## wurtzite cadmium monosulfide [P6₃mc], Cu substituting for Cd (Cu_Cd)
r2SCAN+rVV10 with HSE06 band edges results
remark: a further charge may be stable; this method missed its lab check
highest stable defect charge state: 0.00 e
lowest stable charge state q: -1 e

## ceria (CeO2) [Fm-3m], Y on Ce's site
DFT-HSE06 results
remark: not checked against measurements
highest stable defect charge state: 3 e
lowest stable charge state q: -1 e